| Formula | Case | Theory | Band composition (share of the assigned motion) [%] |
|---|---|---|---|
| hydroxylated α-cristobalite SiO₂(101) (single silanols, 4.9 OH/nm²) | band of the bend of OH bonded to Si (mixed with the Si-O stretch of OH bonded to Si; motion of the slab's own bonds; the lower in wavenumber of 2 such; 4 modes per cell) at the reacting site before the step Ge-O-H* + HfCl4 → Ge-O-HfCl3* + HCl (earlier: GeCl4 binds at O-H and loses Cl as HCl, then H2O replaces the grafted group's Cl with OH, releasing HCl (three times)), cell covering 1.6 square nanometres | r2SCAN+rVV10 | 55 |